Compound, Symmetry, Case, Theory, Remark, Result
amorphous oxide of In and Zn in the atomic ratio 1:1, -, "Zn atom (with a share of the trapped electrons; neighbours O at 1.89, 2.02 and 2.09 Å; nearest metal In at 2.63 Å; 2.06 Å from the defect) at an O vacancy with one H 2.0 Å away (charge -1; as H on metal; the missing O was bonded to 1 In and 3 Zn; the metals nearest to the vacant site are In at 1.6 Å, Zn at 1.9 Å, Zn at 2.1 Å, Zn at 2.6 Å and Zn at 3.3 Å)", HSE06 ΔSCF on r2SCAN geometries, "not checked against measurements; a learned potential made the glass; it may ionize in a larger cell; metals trap two of the electrons, and in HSE06 such forms are almost never as stable as charge +1; without the cell's charged background, about 0.2 eV higher per unit of positive charge", core-level Zn 2p binding-energy shift (relative to its element's mean in the defect-free film) -0.36 eV
ZrHfO4, Pc, "vacancy–Ta complex (V_O–Ta_Hf), polar orthorhombic phase, Hf and Zr in alternate (001) planes, charge -2, spin 1/2, on the O site with 1 Hf and 2 Zr at a mean 2.11 Å, about C1 symmetry, nucleus: Zr with 6 O at 2.03 to 2.31 Å, 3.06 Å from the atom with the most spin", DD-PBE0 on HSE06 geometries, not checked against measurements, quadrupole coupling eQVzz/h of ⁹¹Zr 22.5 MHz
wurtzite AlN(0001) thin-film capacitor with its top and bottom Pt(111) electrodes shorted together, -, "8 cation planes thick, fcc Pt strained to fit the film, abrupt single-domain model, with 2/3 N added for each outermost cation at its top interface, polarized away from the top interface", LDA on r2SCAN+rVV10 geometries, not checked against measurements; an electrode reconstructed; an electrode reconstructed in the reference capacitor, shift of the top interface's electron barrier from the stoichiometric interface's 0.29 eV
MFM capacitor of tetragonal (P4mm) PbZr0.5Ti0.5O3 (001) with its Rh-terminated RhAl(001) top and bottom electrodes shorted, -, "16 cation planes thick, ending in (Zr,Ti)O2 below and PbO above, ordered alloy, CsCl-type RhAl strained to fit the film, abrupt single-domain model, polarized away from the top interface, planes counted from the interface that the polarization points away from", r2SCAN+rVV10, not checked against measurements; the electrode is strained by up to 5.2%, density of states at the Fermi level in cation plane 1 0.11 per eV per cation; density of states at the Fermi level in cation plane 2 0.019 per eV per cation; density of states at the Fermi level in cation plane 3 0.0058 per eV per cation; density of states at the Fermi level in cation plane 4 0.00092 per eV per cation; density of states at the Fermi level in cation plane 5 0.00026 per eV per cation; density of states at the Fermi level in cation plane 6 3e-05 per eV per cation
CH3C(CH2)CH3* → CH3C(CH2)CH2* + H* on the Al-terminated Ni2Al3(10-11) surface, -, -, harmonic transition-state theory on rev-vdW-DF2, this method missed its lab check on barriers, "log10 of the forward rate constant in s⁻¹ (200 °C) 1.7; log10 of the forward rate constant in s⁻¹ (300 °C) 3.7; log10 of the forward rate constant in s⁻¹ (400 °C) 5.1; log10 of the backward rate constant in s⁻¹ (300 °C, per site at unit coverages) 1.8; log10 of the reaction probability per collision from the gas (300 °C) -1.1"
amorphous oxide of Ga and Zn in the atomic ratio 1:5, -, "Zn atom (with a share of the trapped electrons; neighbours O at 1.92 and 2.15 Å; nearest metal Zn at 2.45 Å; 2.73 Å from the defect) at interstitial H (charge -1; as a hydroxyl; nearest metals Ga at 2.4 Å, Zn at 2.6 Å, Zn at 2.7 Å, Zn at 2.8 Å and Zn at 2.8 Å)", r²SCAN, "not checked against measurements; a learned potential made the glass; metals trap two of the electrons, and in HSE06 such forms are almost never as stable as charge +1; includes a lasting rearrangement of the glass; without the cell's charged background, about 0.2 eV higher per unit of positive charge; with the core hole its sign may differ", initial-state Zn 1s binding-energy shift (relative to its element's mean in the defect-free film) 0.82 eV; initial-state Zn 1s binding-energy shift (relative to the same atom without the defect) 0.54 eV
corundum (Al2O3), -, "N–Ge complex (N_O–Ge_Al), charge -1, spin 1/2, about C1 symmetry, nucleus: Ge with 1 N at 1.79 Å and 4 O at 1.98 to 2.21 Å, part of the defect and with the most spin", HSE, this charge is never the stable one; the isotropic part lacks core polarization, principal ⁷³Ge hyperfine value (smallest in size) -1285 MHz; principal ⁷³Ge hyperfine value (middle in size) -1286 MHz; principal ⁷³Ge hyperfine value (largest in size) -1321 MHz
F-covered α-cristobalite SiO2(101) (F coverage = 4.9 nm⁻²), -, "surface F atom (bonded to Si, and to Ta of the adsorbate; 0.5 Å below the adsorbate-free surface's top heavy atom) beside intact adsorbed TaCl5, coverage 0.61 per nm²", HSE06 ΔSCF on r2SCAN+rVV10 geometries, "its lab check passed, but had no case like this", "core-level F 1s binding energy (from the vacuum level of the adsorbate-free surface, calibrated to one measured line) 693.74 eV"
NiSi, Pnma, "one O atom captured by the Ni monovacancy, O next to 3 Si, including the vacancy's formation, O taken from O2 gas, removed Ni referred to the pure element", r2SCAN+rVV10 on rescaled r2SCAN geometries, not checked against measurements, solution energy (without zero-point energy) -0.15 eV; solution energy (with zero-point energy from r2SCAN) -0.11 eV
Ag, Fm-3m, bound vacancy–carbon pair, RPBE on rescaled r2SCAN geometries, not checked against measurements; a site further from the vacancy may bind it more, log10 of the vacancies per host atom needed to trap half of the C (100 °C) -1.7; log10 of the vacancies per host atom needed to trap half of the C (400 °C) -1.4; log10 of the vacancies per host atom needed to trap half of the C (800 °C) -1.2
polar orthorhombic (Pca21) HfO2 with Al on 3.12% of the cation sites and H on 1.56% of the anion sites, -, "stress-free, one quasi-random Hf31AlO63H cell, uniform polarization reversal through the tetragonal structure", GGA-PBEsol, the same calculation in r2SCAN+rVV10 missed its lab check; the tetragonal structure is distorted; real films switch at far lower fields, intrinsic coercive field from the path's steepest slope (forward) 18.8 MV/cm; intrinsic coercive field from the path's steepest slope (backward) 16.9 MV/cm
V_O–H complex near the a-HfO2/a-InGaZnO4 interface, -, 2.0 Å into the amorphous InGaZnO4 from interface 2, HSE, one site in one model; a nearby site is lower; a lower state of another sort isn't counted; a lower structure may be missing; the passivant doesn't stay bonded at the defect; includes a wider rearrangement of the stack; its depth differs with its charge; not checked against measurements, binding energy (positive if bound) relative to interstitial H 5.8 Å into the amorphous InGaZnO4 (Fermi level at the VBM of amorphous InGaZnO4) -0.34 eV; binding energy (positive if bound) relative to interstitial H 5.8 Å into the amorphous InGaZnO4 (Fermi level at mid-gap of amorphous InGaZnO4) -0.34 eV; binding energy (positive if bound) relative to interstitial H 5.8 Å into the amorphous InGaZnO4 (Fermi level at the CBM of amorphous InGaZnO4) -0.34 eV
gas-phase abstraction Rh(EtCp)(CO)2 + O → Rh(cyclo[C(CH2CH2)CHCHCHCH])(CO)2 + OH, -, -, ωB97M-V//ωB97X-D3(BJ), -, Eckart tunneling factor at the highest transition state (100 °C) 1; Eckart tunneling factor at the highest transition state (200 °C) 1; Eckart tunneling factor at the highest transition state (300 °C) 1; Eckart tunneling factor at the highest transition state (400 °C) 1
the first transition state in the aqueous cleavage of the Si-Si bond of SiHF2-SiH3 (a cluster model of silicon) by F⁻ with NH4⁺, -, "3 further explicit waters, etchant at 1 mol/L, its parts already together, associative path; at this point: Si-F forms and Si-O forms", B3LYP-D4/C-PCM, -, Si-Si distance (bond to the leaving group) 2.345 Å; magnitude of the imaginary frequency 119 cm-1
hydroxylated rutile SnO2(110) with 4.7 terminal OH and 4.7 bridging OH per nm², -, "reaction O-H* + SnMe4 → O-SnMe3* + CH4 (first ligand exchange), 1.29 nm² cell", transition-state theory on rev-vdW-DF2//r2SCAN+rVV10, r2SCAN+rVV10 missed its lab check on barriers; sensitive to the slab's thickness, "log10 of the rate constant of crossing the barrier in s⁻¹ (from the adsorbed state, 100 °C) -1.9; log10 of the rate constant of crossing the barrier in s⁻¹ (from the adsorbed state, 200 °C) 1.1; log10 of the rate constant of crossing the barrier in s⁻¹ (from the adsorbed state, 300 °C) 3.1; log10 of the rate constant of crossing the barrier in s⁻¹ (from the adsorbed state, 400 °C) 4.5"
bare hexagonal La2O3(0001) surface, -, "surface O atom (bonded to 4 La; 0.8 Å below the adsorbate-free surface's top heavy atom; one of 2 alike) beside reacted NF3 (split into NO (with O from the slab, on La and O) and 3 × F (on La)), coverage 0.83 per nm²", PBEsol ΔSCF on r2SCAN+rVV10 geometries, "its lab check passed, but had no case like this; other products may be lower; a little less sure, as it converged slowly", "core-level O 1s binding energy (from the vacuum level of the adsorbate-free surface, calibrated to one measured line) 533.40 eV"
isolated Nb adatom on Ti(0001), -, -, transition-state theory on PBEsol, "the same calculation in r2SCAN+rVV10 missed its lab check on barriers; the program warned about an electronic state; functionals disagree on its spin; only a scale, as the barrier is under 3 kT", rate per path of hopping in the easiest direction (25 °C) 6.3e+11 s⁻¹; rate per path of hopping in the easiest direction (100 °C) 8.5e+11 s⁻¹; rate per path of hopping in the easiest direction (250 °C) 1.2e+12 s⁻¹; rate per path of hopping in the easiest direction (400 °C) 1.4e+12 s⁻¹
monoclinic HfO2, P21/c, "N on O's site next to Zr on Hf's site, charge +2, spin 1/2, on the O site with 3 Hf at a mean 2.08 Å, about C1 symmetry", DD-PBE0 on HSE06 geometries, -, net spin on all the Hf atoms 0.01 electrons; net spin on all the N atoms 0.77 electrons; net spin on all the O atoms 0.22 electrons; net spin on all the Zr atoms -0.01 electrons
an O vacancy near the interface of HfO2/SiO2 on Si(001) (model 2), -, "4.6 Å into the amorphous HfO2 from interface 3, the second interface of SiO2 with HfO2, at a site bonded to 3 Hf", HSE, one site in one model; one charge is only metastable; the glass itself may hold the carrier; a lower structure may be missing; this method missed its lab check, transition level above valence band of Si (+2/0) 1.44 eV; transition level below conduction band of Si (+2/0) -0.31 eV; transition level above valence band of amorphous HfO2 (+2/0) 4.52 eV; transition level below conduction band of amorphous HfO2 (+2/0) 1.03 eV; transition level above valence band of amorphous SiO2 (+2/0) 5.03 eV; transition level below conduction band of amorphous SiO2 (+2/0) 2.45 eV
CH3CH2OH(ads) → CH3CHOH(ads) + H(ads) on Mo(110) at a CH2CHCH2 precoverage of 2.7 nm⁻², -, 1.12 nm² cell, optB88-vdW//rev-vdW-DF2, not checked against measurements, reaction energy (each species adsorbed separately) -0.25 eV
added fluorine atom in amorphous TaC, -, "mean over cells, at the most stable site", r²SCAN, "a most stable site has a host atom moved to another place, and a lower one may have been missed; a learned potential made the glass", distance from F to the nearest host atom 2.13 Å; coordination number of F 3
Co(CH3CH(CH2)NC(CH3)NCH(CH3)CH3) adsorbed on Co/Si-terminated CoSi(100) precovered with 15.4 Si per nm², -, 1.56 nm² cell, RPBE//rev-vdW-DF2, "the same calculation in rev-vdW-DF2 missed its lab check on clean surfaces; the surface itself rearranges; the layer rearranges into a higher form than its reference, and a lower one may exist; the layer is metastable", "formation energy (against Co(s), CH4(g), NH3(g) and H2(g)) 7.68 eV"
Cu2O, Pn-3m, "vacancy of O next to interstitial H, charge -1, C2v symmetry, local vibrational mode: the 2nd highest of 2", r²SCAN, -, share of the mode's kinetic energy (on the defect's H) 0.98; angle of the motion from a ⟨110⟩ direction (for the defect's H) 1 degrees
3C-SiC, F-43m, "Mo-on-Si substitution, 3C polytype, charge 0, spin 1, about Td symmetry, nucleus: Mo with 4 C at 2.03 Å, part of the defect and with the most spin", HSE, not checked against measurements, quadrupole coupling eQVzz/h of ⁹⁵Mo 0.00 MHz
amorphous indium gallium zinc oxide with an atomic ratio of In:Ga:Zn = 2:1:1, -, "In atom (bonded to 5 O; to 6 O without the defect; 2.52 Å from the defect) at an O vacancy (charge +2; the missing O was bonded to 3 In and 1 Ga; nearest metals In at 2.2 Å, In at 2.3 Å, Ga at 2.4 Å, In at 2.5 Å and In at 3.3 Å)", LAK on r2SCAN geometries, "such values missed their lab check, which had only other elements; a learned potential made the glass", quadrupole coupling C_Q of ¹¹⁵In -141 MHz
wurtzite AlN, -, "Ag-on-Al substitution, net spin 3 μB at charge +1 and 2 μB at charge 0", HISS + one-dimensional multiphonon theory with HSE06 coupling, "such values missed their lab check badly, and real capture can be far faster", direct multiphonon capture cross-section at 300 K (hole capture at charge 0) 5.9e-19 cm²
a-InGaZnO4, -, "reaction In-O + NH3 → In-NH2 + H-O of one molecule with one In-O bond, lowest found in a search over such bonds", rev-vdW-DF2 on r2SCAN+rVV10 geometries, "barely checked against measurements; a learned potential made the glass; probably about 0.2 eV too low, to judge by coupled cluster on molecules; the search is unsure in glasses with a metal", transition-state energy (relative to the free gas and the empty glass) 1.10 eV
Al2Au, Fm-3m, "unsupported (110) film with a thickness of 0.64 nm, made, 3 atomic layers, 300 K, current along [1-10]", r²SCAN, not checked against measurements, ballistic conductance per width (Fermi level shifted by -0.2 eV) 6.08 G₀/nm; ballistic conductance per width (Fermi level shifted by -0.1 eV) 5.93 G₀/nm; ballistic conductance per width (Fermi level shifted by +0.1 eV) 6.29 G₀/nm; ballistic conductance per width (Fermi level shifted by +0.2 eV) 6.65 G₀/nm
bare W(110) surface, -, "C atom (bonded to 2 H, C and I) of intact adsorbed EtI, coverage 0.88 per nm²", r2SCAN on r2SCAN+rVV10 geometries, "at best metastable, as a reacted form is lower", "Bader charge of C (ground state) -0.17 e; Bader charge of C (with the core hole, counting its charge) -1.12 e; adsorbate's gain of Bader electrons with the core hole (which overstates the charge transfer) 0.90"
tetragonal (P42/nmc) HfO2 with La on 3.12% of the cation sites and P on 3.12% of the cation sites, -, "stress-free, one quasi-random Hf30LaPO64 cell", HSE06 on r2SCAN+rVV10 geometries, "not checked against measurements; the tetragonal cell is distorted, and is tetragonal only on average", highest filled level relative to the polar Pca21 phase's (aligned at the anions) -0.27 eV; lowest empty level relative to the polar Pca21 phase's (aligned at the anions) 0.19 eV
argutite (GeO2), -, Ba-on-Ge substitution, r2SCAN with HSE06 band edges, -, zero phonon line (electron capture at charge 0) 2.21 eV; relaxation energy (electron capture at charge 0) 0.90 eV; mean phonon energy (electron capture at charge 0) 71 meV; lower bound on the Huang Rhys factor (electron capture at charge 0) 12.7; classical barrier to nonradiative capture (electron capture at charge 0) 0.47 eV; emission width at 300 K (electron capture at charge 0) 0.64 eV
V_O–H complex near the m-HfO2(001)/a-SiO2 interface, -, 5.9 Å into the monoclinic HfO2 from interface 1, r²SCAN, one site in one model; the passivant doesn't stay bonded at the defect; its depth differs with its charge; the same calculation in HSE06 missed its lab check, transition level above valence band of monoclinic HfO2 (+3/+1) 1.48 eV